| crystal | symmetry | system | method | remark | result |
|---|---|---|---|---|---|
| rhombohedral Pd3Co2 | #166 | neutral missing palladium atom (next to 3 Co and 9 Pd), 35-atom host supercell | r²SCAN+rVV10 | - | net spin magnetisation per cell 33.85 μB; largest on-site spin moment 2.183 μB |
| ilmenite-type calcium tin oxide | - | substitutional potassium on the calcium site, sublattice concentration 1/6 | r²SCAN+D3(BJ) | - | net spin magnetisation per cell 1 μB; largest on-site spin moment 0.214 μB |
| 15R-zinc(II) sulfide | - | substitutional niobium on the zinc site (site 4 of 5), 20% Nb-doped | PBEsol+SOC | - | net spin magnetisation per cell 0.963 μB; largest on-site spin moment 0.557 μB; magnitude of the largest atomic orbital magnetic moment 0.007 μB |
| ringwoodite (dimagnesium silicate) | - | substitutional palladium on the silicon site, sublattice concentration 1/8 | DFT-PBEsol | - | net spin magnetisation per cell 2 μB; largest on-site spin moment 0.906 μB |
| stannite Cu2ZnGeSe4 | I-42m | V substituting for Cu, 1 in 8 | DFT-PBEsol | doubtful: the moment doesn't fit the electron count, so bands are partly filled on this k-mesh | net spin magnetisation per cell 2.444 μB; largest on-site spin moment 1.920 μB |
| monoclinic Ba5B4O10F2 | #15 | substitutional beryllium on the boron site (site 2 of 2), sublattice concentration 1/8 | DFT (LDA) | - | net spin magnetisation per cell 1 μB; largest on-site spin moment 0.407 μB |
| orthorhombic CuFrO | #63 | substitutional fluorine on the oxygen site, 12.5% F-doped | DFT-HSE06 | doubtful | net spin magnetisation per cell 0.015 μB; largest on-site spin moment 0.001 μB |
| hexagonal MnKCO3F | #188 | neutral missing oxygen atom, 42-atom host supercell | DFT-r2SCAN | not the ground state | net spin magnetisation per cell 30 μB; largest on-site spin moment 4.370 μB |